First-principles data

## bare W(110) surface relative to amorphous SiO<sub>2</sub> with 4.1 OH nm⁻², initial uptake of (cyclopentadienyl)trimethoxohafnium after the inhibitor bis(dimethylamino)dimethylsilane (100 Pa; a layer with a one-molecule gap in each cell wherever it stays), precursor at 10 Pa
transition-state theory on rev-vdW-DF2//r2SCAN+rVV10 (no better than guessing on published processes) results
remark: this method missed its lab check on sticking probabilities; first steps on ideal surfaces, not a film's selectivity; one patch of a glass that a learned potential made; the slab has a lower form; this approach missed its lab check on selectivity; uptake on SiO2 is rough; uptake on W(110) may be too high
log10 of the uptake rate ratio of W(110) to SiO<sub>2</sub> at 150 °C: 4.9
log10 of the uptake rate ratio of W(110) to SiO<sub>2</sub> at 250 °C: 5.7